First-principles data

When P on As's site in zinc-blende GaAs (F-43m) (neutral) is calculated with DFT-r2SCAN, the distance between P and its 4 nearest Ga neighbours is 2.39 angstrom and the P–Ga bond-stretching force constant (4 nearest Ga neighbours) is 5.7 eV/Å².